| formula | space group | system | method | remark | result |
|---|---|---|---|---|---|
| Ta7Mo | #166 | neutral antisite tantalum on the molybdenum sublattice (Ta(Mo)), periodic cell with 32 atoms | GAM | - | DOS within ~0.4 eV of EF 1.148 states/eV per atom |
| MoRuGe | #187 | (11-20) surface plane, d_slab = 4.2 Å | DFT-HSE06 | doubtful: it includes the strain energy of another functional's geometry | surface energy 2.33 J m-2 |
| LaPtGe3 | #10 | (110) surface plane, d_slab = 12.0 Å | DFT-HSE06 | - | DOS within ~0.2 eV of EF 0.270 states/eV per atom |
| Sn6Ge2TeSe7 | I4/mmm | - | optB88-vdW | doubtful: it includes the strain energy of another functional's geometry | Sn3GeTe4–Sn3GeSe4 mixing energy (P4/mmm endmembers as reference) -0.349 meV atom⁻¹ |
| Sc3CoCu2 | #65 | tungsten incorporated on the scandium sublattice (W(Sc)) (8-fold site), 8.33% W doping | HSE12 | - | DOS within ~0.4 eV of EF 0.472 states/eV per atom; spin polarization around the Fermi energy 5.22 %; total magnetic moment per cell 1.796 μ_B; highest spin magnetic moment among all atomic sites 1.715 μ_B |
| Pt4Cu3Al3 | #156 | (11-20) surface plane, d_slab = 8.3 Å | r2SCAN+SOC | - | vacuum work function 4.70 eV |
| Mg2Sc2MnS6 | #12 | (110) surface plane, d_slab = 15.7 Å | DFT-r2SCAN | - | magnetization M 0.45 μB per atom |
| BaSr8As6 | #148 | - | DFT (LDA) | - | theoretical largest eigenvalue gap in the neighborhood of the Fermi level 0.506 eV; theoretical energy of the lowest unoccupied state relative to the highest occupied state 0.506 eV |
| CoNi3Ag2Al6 | #107 | - | MACE-MPA-0 (machine-learned potential) | - | volume 13.3 Å3/atom |
| CoNiInSb | #4 | (100) surface plane, d_slab = 19.4 Å | WC | - | vacuum work function 4.25 eV |
| Cd2Hg2Se3Te | #160 | sulfur incorporated on the tellurium sublattice (S(Te)), 1 in every 4 substituted | DFT-r2SCAN | - | lattice parameter a 4.409 Å; lattice parameter c 43.03 Å; average distance from the dopant site to its 4 nearest neighbors 2.578 Å; lattice volume change on a per-atom basis -2.001 % |
| InGaWO6 | #113 | neutral vacant oxygen site (Va(O)) (next to 2 In and 1 W), periodic cell with 36 atoms | DFT-r2SCAN | - | average outward breathing displacement of the defect's nearest neighbours -0.196 Å; maximum host-atom displacement 0.725 Å |
| BaLaNi2As2 | P-3m1 | - | DFT-PBEsol | - | B0 85 GPa |
| wurtzite ZnTe | #186 | scandium incorporated on the zinc sublattice (Sc(Zn)), 1 in every 18 substituted | DSH | doubtful: the k-mesh, or the interpolation on it, may be too coarse | highest spin magnetic moment among all atomic sites 0.033 μ_B |
| Pt7Ag5 | #10 | - | r2SCAN+SOC | - | DOS within ~0.4 eV of EF 0.761 states/eV per atom |
| BaSrAl2Nb2O10 | #5 | - | SevenNet-0 (machine-learned potential) | - | E_form -2.91 eV per atom |
| Ta4MnNb5Ni2 | #12 | - | DFT-PBEsol | - | volume 16.1 Å3/atom |
| Cs3KAu4 | #229 | - | DFT-PBEsol | - | E_form -0.15 eV per atom |
| Ag2GeTe3 | #36 | (010) surface plane, d_slab = 11.4 Å | DFT-HSE06 | - | ⟨dNN⟩ 2.621 Å; z_max − z_min of the slab's atomic positions 9.630 Å; separation of the closest pair of atoms 2.468 Å |
| K2AuAgO4 | #38 | - | DFT-PBEsol | without LO-TO splitting | highest Γ-point phonon frequency 594 cm^-1 |
| Hf4Zr3C2N5 | #107 | - | r2SCAN+D3(BJ)-ATM | doubtful: it includes the strain energy of another functional's geometry | E_form -1.78 eV per atom |
| Hf2MnRh | #225 | (110) surface plane, d_slab = 11.2 Å | CHGNet 0.3.0 (machine-learned potential) | - | surface energy 1.17 J m-2 |
| CaPd3Au2 | #166 | (0001) surface plane, d_slab = 7.0 Å | DFT-r2SCAN | - | ⟨dNN⟩ 2.823 Å; z_max − z_min of the slab's atomic positions 5.496 Å; separation of the closest pair of atoms 2.795 Å |
| NiAuZn3 | #11 | - | PET-OMat-S (machine-learned potential) | - | lowest optical phonon frequency at Γ (imaginary shown as negative) 53.39 cm^-1 |